{"compound": "La7NdRh2Ag6", "space_group": "Fmm2", "method": "PBEsol", "magnetic moment [Bohr magnetons per atom]": 0.23}